Simulation summary

Formula; Symmetry; Case; Functional; Result
Sr5CaMg2Ag4; I4/mmm; fixed BaSr5Mg2Ag4 cell; PBEsol; DOS within ~0.4 eV of EF 0.780 states/eV per atom
HfTi4S4Se6; P3m1; -3.6% strain along the [1-100] axis, no transverse cell relaxation; rVV10; "DOS within ~0.4 eV of EF 0.358 states/eV per atom; strain energy 10.64 meV atom⁻¹; applied uniaxial stress (σ > 0 for tension) -4.383 GPa"